First-principles data

Q: What does r2SCAN give for rock-salt PbSe?
A: The λ (r2SCAN, 0.1 holes/atom) is 0.58, the r2SCAN ω_ln for hole doping of 0.1 per atom is 8.5 meV, the anisotropic T_c at a doping of 0.1 holes per atom (r2SCAN) is 2.2 K and the r2SCAN-calculated critical temperature for superconductivity at a hole doping level of 0.1 per atom is 1.9 K.

Task: estimate the r2SCAN result for Ag2SnSeS2 (Cmc21).
Answer: λ (r2SCAN, 0.1 holes/atom) 0.40, r2SCAN ω_ln for hole doping of 0.1 per atom 6.3 meV, anisotropic T_c at a doping of 0.1 holes per atom (r2SCAN) 0.3 K and r2SCAN-calculated critical temperature for superconductivity at a hole doping level of 0.1 per atom 0.2 K

Q: What does r2SCAN give for Cu2ZnIn2S5 (Cm)?
A: The λ (r2SCAN, 0.1 holes/atom) is 0.19, the r2SCAN ω_ln for hole doping of 0.1 per atom is 12.6 meV, the anisotropic T_c at a doping of 0.1 holes per atom (r2SCAN) is 0.0 K and the r2SCAN-calculated critical temperature for superconductivity at a hole doping level of 0.1 per atom is 0.0 K.

Task: estimate the r2SCAN result for Sr2Cu2HfSe5 (C2/m).
Answer: λ (r2SCAN, 0.1 holes/atom) 0.27, r2SCAN ω_ln for hole doping of 0.1 per atom 9.2 meV, anisotropic T_c at a doping of 0.1 holes per atom (r2SCAN) 0.0 K and r2SCAN-calculated critical temperature for superconductivity at a hole doping level of 0.1 per atom 0.0 K

Q: What does r2SCAN give for AgCdGaTe3 (Cm)?
A: The λ (r2SCAN, 0.1 holes/atom) is 0.24, the r2SCAN ω_ln for hole doping of 0.1 per atom is 5.9 meV, the anisotropic T_c at a doping of 0.1 holes per atom (r2SCAN) is 0.0 K and the r2SCAN-calculated critical temperature for superconductivity at a hole doping level of 0.1 per atom is 0.0 K.

Task: estimate the r2SCAN result for Cd2Si2AsP3 (C2).
Answer: λ (r2SCAN, 0.1 holes/atom) 0.51, r2SCAN ω_ln for hole doping of 0.1 per atom 16.7 meV, anisotropic T_c at a doping of 0.1 holes per atom (r2SCAN) 2.3 K and r2SCAN-calculated critical temperature for superconductivity at a hole doping level of 0.1 per atom 2.0 K

Task: estimate the r2SCAN result for MgSb2Te4 (R-3m).
Answer: λ (r2SCAN, 0.1 holes/atom) 0.38, r2SCAN ω_ln for hole doping of 0.1 per atom 8.7 meV, anisotropic T_c at a doping of 0.1 holes per atom (r2SCAN) 0.3 K and r2SCAN-calculated critical temperature for superconductivity at a hole doping level of 0.1 per atom 0.2 K

Task: estimate the r2SCAN result for InTe (R3m).
Answer: λ (r2SCAN, 0.1 holes/atom) 0.28, r2SCAN ω_ln for hole doping of 0.1 per atom 6.3 meV, anisotropic T_c at a doping of 0.1 holes per atom (r2SCAN) 0.0 K and r2SCAN-calculated critical temperature for superconductivity at a hole doping level of 0.1 per atom 0.0 K
Measurements on InTe (B1, Fm-3m) find a superconducting temperature of 2.2 K.

Q: What does r2SCAN give for chalcopyrite LiInTe2 (I-42d)?
A: The λ (r2SCAN, 0.1 holes/atom) is 0.68, the r2SCAN ω_ln for hole doping of 0.1 per atom is 3.7 meV, the anisotropic T_c at a doping of 0.1 holes per atom (r2SCAN) is 1.1 K and the r2SCAN-calculated critical temperature for superconductivity at a hole doping level of 0.1 per atom is 1.0 K.

Q: What does r2SCAN give for LiGaGe-type LiZnSb?
A: The λ (r2SCAN, 0.1 holes/atom) is 0.27, the r2SCAN ω_ln for hole doping of 0.1 per atom is 14.0 meV, the anisotropic T_c at a doping of 0.1 holes per atom (r2SCAN) is 0.0 K and the r2SCAN-calculated critical temperature for superconductivity at a hole doping level of 0.1 per atom is 0.0 K.

Task: estimate the r2SCAN result for Ag2GaBSe4 (I-4).
Answer: λ (r2SCAN, 0.1 holes/atom) 0.34, r2SCAN ω_ln for hole doping of 0.1 per atom 11.3 meV, anisotropic T_c at a doping of 0.1 holes per atom (r2SCAN) 0.2 K and r2SCAN-calculated critical temperature for superconductivity at a hole doping level of 0.1 per atom 0.2 K